DFT results

Q: What does r²SCAN+rVV10 give for Pmn21 Cu3PSe4(010) on P-3m1 BaMg2P2(0001)?
A: The W_sep is 0.776 J/m², the shortest interatomic distance across the interface is 2.13 angstrom and the interfacial dipole energy is 0.809 eV.

Q: What does r²SCAN+rVV10 with HSE06 band edges give for a film of Ba3V2O8(01-12) [R-3m] on SrTiO3(110) [Pm-3m]?
A: The valence-band edge of Ba3V2O8 above that of SrTiO3 is -0.602 eV and the conduction-band edge of Ba3V2O8 above that of SrTiO3 is 1.40 eV.

Task: estimate the r²SCAN+rVV10 result for P63/mmc La(0001) on P63/mmc Ru(0001).
Answer: W_sep 3.51 J/m², shortest interatomic distance across the interface 2.60 angstrom and contact potential difference -1.75 eV

Q: What does r²SCAN+rVV10 give for the ZrO2-terminated BaZrO3(001) (cubic perovskite type)/Nb(110) interface (remark: this method failed a lab check: a work of adhesion's change between two substrates)?
A: The W_sep is 1.70 J/m², the Wad (capped at 2γ_metal) is 1.70 J/m² and the angle of contact is 108 deg.

Q: What does r²SCAN+rVV10 with HSE06 band edges give for a film of W(100) [Im-3m] on MgO(100) [Fm-3m] (remark: this method failed a lab check: a barrier's change between two metals on one substrate)?
A: The barrier height ΦBn is 2.37 eV and the barrier height ΦBp is 4.32 eV.

Task: estimate the r²SCAN+rVV10 with HSE06 band edges result for I4/mmm ZrAl3(001) on Pm-3m SrTiO3(100) (remark: this method failed a lab check: a barrier's change between two metals on one substrate).
Answer: barrier height ΦBn 0.207 eV and barrier height ΦBp 3.13 eV

Q: What does r²SCAN+rVV10 give for Nb2AlC(0001) [P63/mmc] on top of Ba4Ta2O9(10-10) [P63/m], fit 2 (remark: this method failed a lab check: work of separation)?
A: The W_sep is 0.866 J/m².

Q: What does r²SCAN+rVV10 give for NiTe2(0001) [P-3m1] on top of SiC(110) [F-43m]?
A: The shortest interatomic distance across the interface is 2.25 angstrom and the interfacial dipole energy is -0.420 eV.

Q: What does r²SCAN with HSE06 band edges give for Ag on AlP(001) (remark: this method failed a lab check: a barrier's change between two contacts on one III–V crystal; this method failed a lab check: a barrier's change between two nitrides or other such compounds on Si or Ge)?
A: The barrier height ΦBn is 0.889 eV and the barrier height ΦBp is 1.37 eV.

Q: What does r²SCAN+rVV10 give for the VS2/1L-WSi2N4 junction?
A: The Wad (unrelaxed) is 0.320 J/m², the out-of-plane spacing between the 2D layer and the electrode is 3.28 angstrom, the contact work function is 5.78 eV and the change in E_vac after adding the 2D layer is -0.583 eV.

Q: What does r²SCAN+rVV10 with HSE06 band edges give for P63/mmc Ti(10-10) on I-42d CuBSe2(110) (remark: this method failed a lab check: a barrier's change between two metals on one substrate)?
A: The barrier height ΦBn is 1.32 eV and the barrier height ΦBp is 1.02 eV.

Task: estimate the r²SCAN+rVV10 with HSE06 band edges result for a film of CaPdF6(01-12) [R-3] on CaF2(110) [Fm-3m].
Answer: valence-band edge of CaPdF6 above that of CaF2 -0.0315 eV and conduction-band edge of CaPdF6 above that of CaF2 -5.09 eV

Task: estimate the r²SCAN+rVV10 result for ThRh3(110) [Pm-3m] on top of PdS2(001) [Pbca] (remark: this method failed a lab check: work of separation).
Answer: W_sep 2.05 J/m²

Q: What does r²SCAN+rVV10 give for the HfN(110) (rock salt type)/Mo(110) interface?
A: The W_sep is 4.16 J/m², the Wad (capped at 2γ_metal) is 4.16 J/m², the angle of contact is 76.5 deg and the vertical distance across the interface is 2.22 angstrom.

Q: What does r²SCAN+rVV10 give for C2/m TaSb2(10-1) on I4/mmm Ca4As2O(001) (remark: this method failed a lab check: work of separation)?
A: The W_sep is 0.652 J/m².

Task: estimate the HSE06+SOC result for Cd0.5625Mg0.4375Se0.6875Te0.3125/In0.1875Al0.8125As0.375Sb0.625 on GaSb(110).
Answer: valence-band edge of Cd0.5625Mg0.4375Se0.6875Te0.3125 above that of In0.1875Al0.8125As0.375Sb0.625 -1.11 eV, calculated energy gap of Cd0.5625Mg0.4375Se0.6875Te0.3125 1.86 eV and calculated energy gap of In0.1875Al0.8125As0.375Sb0.625 1.45 eV

Q: What does r²SCAN+rVV10 give for the InTaO4(010) (wolframite type)/Ag(001) interface (remark: this method failed a lab check: a work of adhesion's change between two substrates)?
A: The W_sep is 1.05 J/m², the Wad (capped at 2γ_metal) is 1.05 J/m² and the angle of contact is 101 deg.

Q: What does r2SCAN meta-GGA give for CaTl on amorphous Al2O3 (remark: a learned potential made the glass; this method failed a lab check: effective work function on HfO₂)?
A: The effective work function is 3.38 eV.

Task: estimate the r²SCAN+rVV10 result for Fm-3m Co(111) on Fm-3m Pt(111).
Answer: W_sep 4.59 J/m², shortest interatomic distance across the interface 2.42 angstrom and contact potential difference -0.524 eV

Q: What does r²SCAN+rVV10 give for Na(100) [Im-3m] on top of Rh2P(110) [Fm-3m], fit 3?
A: The W_sep is 1.59 J/m², the shortest interatomic distance across the interface is 2.83 angstrom and the contact potential difference is -2.18 eV.

Task: estimate the r²SCAN+rVV10 result for I4/mmm In(110) on P63/mmc Ru(10-11), fit 4.
Answer: W_sep 3.12 J/m², shortest interatomic distance across the interface 2.69 angstrom and contact potential difference -0.865 eV

Q: What does r²SCAN+rVV10 with HSE06 band edges give for a bilayer with LaOCl on top of ZrNBr (remark: this method failed a lab check: barrier for holes)?
A: The valence-band edge of ZrNBr above that of LaOCl is 1.05 eV.

Task: estimate the r²SCAN+rVV10 result for a bilayer with SnO on top of MoSeTe.
Answer: binding energy per unit area 12.9 meV/Å^2, d_interlayer 4.01 angstrom and interface dipole potential step 0.0131 eV

Q: What does r²SCAN+rVV10 with HSE06 band edges give for P4/nmm CaHI(001) on Fd-3m Ge(100)?
A: The valence-band edge of CaHI above that of Ge is -1.88 eV and the conduction-band edge of CaHI above that of Ge is 1.36 eV.

Q: What does r²SCAN+rVV10 give for P-6m2 MoP(10-11) on P3121 AlPO4(0001) (remark: this method failed a lab check: work of separation)?
A: The W_sep is 1.31 J/m².

Q: What does r²SCAN+rVV10 give for SrPd5(10-10) [P6/mmm] on top of CaSe(100) [Fm-3m] (remark: this method failed a lab check: work of separation)?
A: The W_sep is 1.32 J/m².

Q: What does r²SCAN with HSE06 band edges give for the HfNi/HfSiO4 interface (remark: a learned potential made the glass; doubtful)?
A: The barrier height ΦBp is 4.80 eV.

Task: estimate the r²SCAN+rVV10 result for ThTe(110) [Pm-3m] on top of Hf3Si2(100) [P4/mbm].
Answer: W_sep 2.18 J/m², shortest interatomic distance across the interface 2.80 angstrom and contact potential difference -0.789 eV

Task: estimate the r²SCAN+rVV10 result for Fm-3m Rb2O(100) on I-4 Cu2ZnSnS4(100).
Answer: W_sep 0.802 J/m², shortest interatomic distance across the interface 3.13 angstrom and interfacial dipole energy -3.27 eV

Q: What does r²SCAN+rVV10 give for Ag(111) [Fm-3m] on top of MgCl2(0001) [P-3m1] (remark: this method failed a lab check: work of separation)?
A: The W_sep is 0.282 J/m².

Q: What does a dielectric-dependent hybrid+SOC give for the interface of SrTiO3 with BaTiO3 on KNbO3(001)?
A: The valence-band edge of SrTiO3 above that of BaTiO3 is -0.0219 eV, the calculated energy gap of SrTiO3 is 3.36 eV and the calculated energy gap of BaTiO3 is 3.18 eV.
Experiment gives the interface of SrTiO3 with BaTiO3 a valence band offset of 0 eV (in size).

Q: What does r²SCAN+rVV10 give for SnO(001) [P4/nmm] on top of CuGaSe2(110) [I-42d]?
A: The W_sep is 0.434 J/m², the shortest interatomic distance across the interface is 2.57 angstrom and the interfacial dipole energy is -0.939 eV.